{"compound": "the Σ33 (714)[11-2] symmetric tilt grain boundary in bcc Nb", "method": "GGA-PBEsol", "remark": "the same calculation in r2SCAN missed its lab check", "GB energy [J/m²]": 1.352}
{"compound": "the Σ21 (4-21)[11-2] symmetric tilt grain boundary in bcc W", "method": "RPBE", "remark": "the same calculation in r2SCAN missed its lab check", "GB energy [J/m²]": 2.529}
{"compound": "beta-Sn [010](501) STGB", "method": "GGA-PBEsol", "remark": "the same calculation in r2SCAN missed its lab check; a lower structure may exist; may depend on the cell's size; sensitive to the k-points", "GB energy [J/m²]": 0.210}
{"compound": "Σ9 [1-10] (5 5 11)/(1 1 13) ATGB in fcc Al", "method": "RPBE", "remark": "the same calculation in r2SCAN missed its lab check; may depend on the cell's size", "GB energy [J/m²]": 0.384}
{"compound": "the Σ21 (541)[-111] symmetric tilt grain boundary in fcc Ir", "method": "r²SCAN", "remark": "this method missed its lab check", "GB energy [J/m²]": 1.904, "excess volume divided by interface area, δV [angstrom]": 0.36}
{"compound": "the Σ35 (513)[11-2] symmetric tilt grain boundary in bcc Mo", "method": "r²SCAN", "remark": "this method missed its lab check", "GB energy [J/m²]": 2.251, "excess volume divided by interface area, δV [angstrom]": 0.29}
{"compound": "the (114)[1-10] symmetric tilt grain boundary in θ-CuAl2", "method": "RPBE", "remark": "not checked against measurements; sensitive to the k-points", "GB energy [J/m²]": 0.193}
{"compound": "the Σ35 (513)[11-2] symmetric tilt grain boundary in rock-salt MgO", "method": "GGA-PBEsol", "remark": "not checked against measurements", "GB energy [J/m²]": 2.325}
{"compound": "Σ75 (7-51)[11-2] symmetric tilt grain boundary in rock-salt HfN", "method": "r²SCAN", "remark": "not checked against measurements", "GB energy [J/m²]": 1.876, "V_exc/A [angstrom]": 0.74}
{"compound": "the Σ33 (714)[11-2] symmetric tilt grain boundary in CsCl-type IrAl", "method": "GGA-PBEsol", "remark": "not checked against measurements", "GB energy [J/m²]": 1.542}
{"compound": "Σ51 (117)[1-10] symmetric tilt grain boundary in diamond-cubic Si", "method": "r²SCAN", "remark": "not checked against measurements; may depend on the cell's size", "GB energy [J/m²]": 0.630, "V_exc/A [angstrom]": 0.30}
{"compound": "Σ5 (210)[001] symmetric tilt grain boundary in diamond-cubic C", "method": "RPA", "remark": "not checked against measurements; a coarse k-mesh", "GB energy [J/m²]": 2.858}
{"compound": "(111) TB in monoclinic HfO2", "method": "GGA-PBEsol", "remark": "not checked against measurements", "GB energy [J/m²]": 1.006}
{"compound": "(21-32) twin boundary of MoP in its WC-type structure", "method": "GGA-PBEsol", "remark": "not checked against measurements", "GB energy [J/m²]": 1.975}
{"compound": "(-11 7 4 1)/(-3 4 -1 -6) asymmetric grain boundary (55°) in hcp Ru", "method": "r²SCAN", "remark": "not checked against measurements", "GB energy [J/m²]": 2.19}
{"compound": "the Σ5 (430)/(100)[001] asymmetric tilt grain boundary in fcc Au", "method": "r²SCAN", "remark": "this method missed its lab check", "GB energy [J/m²]": 0.388, "excess volume divided by interface area, δV [angstrom]": 0.38}
{"compound": "Σ7 (41-50) twin boundary in WC-type TaN", "method": "RPBE", "remark": "not checked against measurements; a lower structure may exist", "GB energy [J/m²]": 1.953}
{"compound": "Σ11 [1-10] asymmetric tilt boundary with (995)/(-3 -3 13) boundary planes in FCC Rh", "method": "RPBE", "remark": "the same calculation in r2SCAN missed its lab check; a lower structure may exist; may depend on the cell's size", "GB energy [J/m²]": 0.995}
{"compound": "the Σ5 (210)[001] symmetric tilt grain boundary in L12 Al3Sc", "method": "GGA-PBEsol", "remark": "not checked against measurements", "GB energy [J/m²]": 0.964}
{"compound": "Sigma 17 (223)[1-10] symmetrical tilt GB in germanium with the diamond structure", "method": "HSE", "remark": "not checked against measurements; a lower structure may exist; may depend on the cell's size", "GB energy [J/m²]": 0.391}
{"compound": "the Σ59 (553)[1-10] symmetric tilt grain boundary in CsCl-type NiAl", "method": "GGA-PBEsol", "remark": "not checked against measurements", "GB energy [J/m²]": 1.016}
{"compound": "symmetric Σ33 [1-10] (225) tilt GB of fcc-Cu", "method": "RPBE", "remark": "the same calculation in r2SCAN missed its lab check; may depend on the cell's size", "GB energy [J/m²]": 0.480}
{"compound": "the (22-41)[1-100] symmetric tilt grain boundary in hcp Re", "method": "RPBE", "remark": "the same calculation in r2SCAN missed its lab check; a lower structure may exist", "GB energy [J/m²]": 1.583}
{"compound": "the Σ11 (332)[1-10] symmetric tilt grain boundary in CsCl-type RuAl", "method": "r²SCAN", "remark": "not checked against measurements", "GB energy [J/m²]": 1.293, "excess volume divided by interface area, δV [angstrom]": 0.24}
{"compound": "[1-210] symmetric tilt grain boundary with boundary plane (20-25) in hcp Os", "method": "r²SCAN", "remark": "this method missed its lab check; a lower structure may exist; may depend on the cell's size", "GB energy [J/m²]": 1.959, "excess volume divided by interface area, δV [angstrom]": 0.20}
{"compound": "Σ59 (553)[1-10] symmetric tilt grain boundary in rock-salt TaC", "method": "r²SCAN", "remark": "not checked against measurements", "GB energy [J/m²]": 2.18, "excess volume divided by interface area, δV [angstrom]": 0.29}
{"compound": "(30-34)[1-210] STGB in hcp Zr", "method": "r²SCAN", "remark": "this method missed its lab check; r2SCAN puts another bulk phase lower; may depend on the cell's size", "GB energy [J/m²]": 0.566, "V_exc/A [angstrom]": 0.06}
{"compound": "Σ17(223)[1-10] STGB in fcc Ag", "method": "GGA-PBEsol", "remark": "the same calculation in r2SCAN missed its lab check; a lower structure may exist", "GB energy [J/m²]": 0.478}
{"compound": "(11-24)[1-100] STGB in hcp Hf", "method": "GGA-PBEsol", "remark": "the same calculation in r2SCAN missed its lab check; a lower structure may exist; may depend on the cell's size; the boundary is a wide layer", "GB energy [J/m²]": 0.630}
{"compound": "(032) twinning boundary of C54 TiSi2", "system": "with a the shortest axis and c the longest", "method": "r²SCAN", "remark": "not checked against measurements", "GB energy [J/m²]": 1.231, "excess volume divided by interface area, δV [angstrom]": 0.11}
{"compound": "Σ83 (735)[11-2] symmetric tilt grain boundary in fluorite CoSi2", "method": "RPBE", "remark": "not checked against measurements; may include another fault beside the boundary; a lower structure may exist; may depend on the cell's size", "GB energy [J/m²]": 0.979}
{"compound": "Σ = 25 [11-2] symmetrical tilt boundary with a (534) boundary plane in b.c.c. tantalum", "method": "RPBE", "remark": "the same calculation in r2SCAN missed its lab check", "GB energy [J/m²]": 1.180}